First-principles data

At the RPBE//r2SCAN+rVV10 level, the reaction SiHCl* → SiH* + Cl* (decomposition of an adsorbed fragment; the group's Cl moves to a surface Si atom that is two bonds from its site) bridging the two atoms of one dimer (Si and Si) on otherwise clean pseudomorphic Si0.5Ge0.5(001)-2×1 on Si (−2.0% in-plane strain) (2.36 nm² slab cell) (remark: not checked against measurements; one random arrangement of the alloy) shows a reaction energy of 0.05 eV.